Within transition-state theory on rev-vdW-DF2//r²SCAN+rVV10 (no better than guessing on published processes), the initial uptake of (2,4-dimethylpentadienyl)(ethylcyclopentadienyl)ruthenium after the inhibitor butanethiol (100 Pa; a full layer wherever it stays) on clean TiN(100) vs. a-SiO2 with 4.1 OH/nm² (p_precursor = 10 Pa) (remark: this method missed its lab check on sticking probabilities; first steps on ideal surfaces, not a film's selectivity; one patch of a glass that a learned potential made; the limits are for a further step that takes 1 s or no time; the slab has a lower form; this approach missed its lab check on selectivity; uptake on SiO2 is rough; uptake on TiN(100) is rough) is found to have a lower-bound log₁₀ uptake-rate ratio, TiN(100)/SiO2, at 150 °C of -95.9 and an upper-bound log10 uptake-rate ratio TiN(100)/SiO2 at 150 °C of -86.5.